DFT results

| Crystal | Symmetry | Case | Method | Result |
|---|---|---|---|---|
| orthorhombic titanium orthosilicate | Pmn21 | (100) surface plane, 8.5 Å thick film | SevenNet-0 (machine-learned potential) | γ_surf 1.25 J/m2 |
| TaMoSSe3 | P3m1 | As substituting for S, 1 in 4 | LDA | D(E) averaged from about 0.4 eV below to about 0.4 eV above E_F 0.377 states/eV per atom |